Calculated properties

HSE06 predicts that Cd2Hg3ZnSe6 in Cm (external pressure of 4 GPa) has a calculated E_gap of 0.78 eV.

DD-r²SCANH predicts that Rb2SnH5F in I4mm (+0.75% axial strain in the [100] direction) has a calculated E_gap of 4.48 eV.

HSE06 gives Ca2TiSe4 in Cmmm a calculated E_gap of 1.22 eV.

MS0 gives TaIr2Al3 in P4/mmm a N(E) within ~0.2 eV of EF of 0.196 states/eV per atom.

SevenNet-l3i5 (machine-learned potential) gives PdCuSb4 in P4/mmm a volume of 24.1 Å^3/atom.

HSE06 predicts that Ta4Mo3Ir in Pmmm (+0.8% biaxial strain in the (001) plane) has a volume of 16.5 Å^3/atom.

LDA gives AuAsSe in P21/m (at 4.5 GPa) a calculated E_gap of 0.00 eV.

HSE06 predicts that CdZn4Se3Te2 in Cm (+1.6% biaxial strain in the (001) plane, other dimensions held) has a CBM effective mass of 0.11 m_0.

PBEsol predicts that GeO2 in C2/m (+1% uniaxial deformation along [001], cell otherwise fixed) has an elastic strain energy of 0.245 meV per atom and a uniaxial stress σ (positive in tension) of 0.365 GPa.

PBEsol gives Sn2MnTe2F2 in P-4m2 a volume of 22.4 Å^3/atom.

MS0 predicts that epsilon carbide (Fe3C) ((0001) plane strained biaxially by -0.75%) has a N(E) within ~0.2 eV of EF of 0.547 states/eV per atom, a spin polarization P close to the Fermi level of -21.92 % and a maximum local spin moment of 2.185 Bohr magnetons.

PBEsol predicts that RbLiCuAs in P21/m (+3% biaxial strain in the (001) plane) has an orientationally averaged effective hole mass (harmonic average) of 0.852 m_0, an elastic strain energy of 6.398 meV per atom and an average in-plane normal stress (+ tensile, − compressive) of 1.340 GPa.